Calculations on CaTiPt6 [No. 123] with PET-OMat-S (machine-learned potential) (remark: without LO-TO splitting) yield a top zone-centre optical mode of 257 cm-1.